Computed values

Compound	Space group	Functional	Theoretical Eg (direct) [eV]
Al₅P₂As₃	R3m, #160	PBE0	3.546